Relaxed structures from a DFT study of the reaction SiH2Cl2(g) + H* → SiH2Cl* + HCl(g) (exchange with a surface group; the molecule's Si atom gives one of its own H atoms to the leaving group, and takes the surface's) at a surface Al atom on H-covered AlN(0001); H on three top atoms in four

They can include metastable forms, forms that only their symmetry keeps from distorting, and reference structures, such as a clean host or a free molecule. Many lattices were held, and may come from another functional. Learned potentials proposed many of the starting structures, and made any amorphous part.

A slab (48 Al, 3 B, 1 Cl, 9 F, 19 H, 48 N and 1 Si atoms), relaxed in r2SCAN+rVV10 with the first 45 atoms held:
129
Lattice="10.7519 0 0 -5.3759 9.3114 0 0 0 27.5" pbc="T T F"
F 3.006 1.156 6
F 8.248 2.026 6
F -0.502 3.026 6
F -2.37 4.259 6
F 2.872 5.129 6
F 4.874 6.13 6
F 3.006 7.363 6
F -2.504 8.233 6
F -0.502 9.234 6
B 3.584 0 6.457
B -1.792 3.104 6.457
B 3.584 6.208 6.457
H 8.96 0 6.987
H 0.896 1.552 6.987
H 6.272 1.552 6.987
H 3.584 3.104 6.987
H 0.896 4.656 6.987
H 6.272 4.656 6.987
H -1.792 6.208 6.987
H -4.48 7.76 6.987
H 0.896 7.76 6.987
N 3.584 0 7.997
N 8.96 0 7.997
N 0.896 1.552 7.997
N 6.272 1.552 7.997
N -1.792 3.104 7.997
N 3.584 3.104 7.997
N 0.896 4.656 7.997
N 6.272 4.656 7.997
N -1.792 6.208 7.997
N 3.584 6.208 7.997
N -4.48 7.76 7.997
N 0.896 7.76 7.997
Al 1.792 0 8.585
Al 7.168 0 8.585
Al -0.896 1.552 8.585
Al 4.48 1.552 8.585
Al 1.792 3.104 8.585
Al 7.168 3.104 8.585
Al -0.896 4.656 8.585
Al 4.48 4.656 8.585
Al -3.584 6.208 8.585
Al 1.792 6.208 8.585
Al -0.896 7.76 8.585
Al 4.48 7.76 8.585
N 1.787 0 10.467
N -0.893 1.547 10.476
N 4.484 1.553 10.467
N 1.79 3.102 10.458
N 7.165 3.101 10.475
N 4.483 4.65 10.473
N -0.894 4.662 10.476
N -3.581 6.212 10.461
N 1.78 6.21 10.467
N -0.893 7.755 10.468
N 4.485 7.77 10.465
N 1.79 9.309 10.461
Al 0.9 1.546 11.093
Al 6.268 1.546 11.091
Al -1.788 3.104 11.086
Al 3.582 3.093 11.082
Al 0.9 4.656 11.088
Al 6.278 4.66 11.079
Al -1.787 6.216 11.095
Al 3.578 6.218 11.063
Al -4.481 7.767 11.095
Al 0.889 7.76 11.102
Al -1.793 9.307 11.088
Al 3.58 9.309 11.092
N 3.575 6.221 12.947
N 0.903 1.546 12.966
N 6.268 1.546 12.968
N -1.788 3.105 13.001
N 3.578 3.09 12.953
N 0.906 4.652 12.962
N 6.281 4.664 12.956
N -1.79 6.218 12.972
N -4.481 7.765 12.971
N 0.887 7.763 12.979
N -1.794 9.307 12.978
N 3.573 9.304 12.965
Al 7.144 3.096 13.545
Al 4.468 4.656 13.488
Al 4.478 1.543 13.599
Al 9.873 1.516 13.564
Al 1.791 3.096 13.601
Al -0.872 4.687 13.569
Al -3.577 6.227 13.59
Al 1.782 6.212 13.584
Al -0.897 7.764 13.634
Al 4.481 7.766 13.589
Al -3.583 9.31 13.623
Al 1.785 9.308 13.624
N 4.483 4.662 15.346
N 9.851 1.533 15.448
N 7.151 0.01 15.488
N 4.486 1.557 15.478
N 1.807 3.092 15.474
N 7.162 3.125 15.466
N -0.868 4.659 15.464
N 1.798 6.197 15.463
N 7.162 6.208 15.469
N -0.906 7.748 15.515
N 4.466 7.755 15.473
N -3.596 9.307 15.497
Al -1.773 3.101 15.72
Al 6.247 4.679 15.915
Al 3.583 6.197 15.91
Al 3.59 3.102 16.033
Al 3.574 0.001 16.122
Al 6.267 1.541 16.174
Al 0.893 1.551 16.175
Al 0.925 4.643 16.159
Al -1.801 6.196 16.18
Al 0.9 7.757 16.178
Al 6.261 7.762 16.173
Al 3.558 9.306 16.169
H 0.763 1.679 17.745
H 6.335 1.784 17.746
H 1.006 4.649 17.746
H 5.775 4.626 17.715
H 3.793 5.756 17.729
H -1.905 5.97 17.748
H 6.176 7.615 17.748
H 8.979 0.018 17.75
H 1.024 7.674 17.754
Si 4.268 4.291 18.106
Cl 3.589 0.175 18.237
H 4.352 4.401 19.583
